First-principles data

formula, space group, functional, theoretical energy gap [eV]
ZrPt4, Imma, r2SCAN, 0.0
orthorhombic RbK2PbCl5, "Immm, No. 71", HSE06, 4.0
hexagonal SrAgAs, "P-62m, No. 189", HSE06, 0.0
tetragonal VMoRu2, "P4/mmm, No. 123", r2SCAN, 0.0
tetragonal SrMoMnP2, "I-4m2, No. 119", HSE06, 0.0
tetragonal Y4NiIn3, "P4/mmm, No. 123", r2SCAN, 0.0
HgCdSe2, Pmn21, HSE06, 0.6
cubic Na3PTe4, "I-43m, No. 217", HSE06, 0.3
Cs2RhO3, Cmcm, HSE06, 2.1
monoclinic ordered Hf2Te2.5S0.5, "C2/m, No. 12", HSE06, 0.0
tetragonal LiSr2CuN2, "P42/mnm, No. 136", r2SCAN, 0.5
cubic Cs2RbInF6, "Fm-3m, No. 225", HSE06, 7.6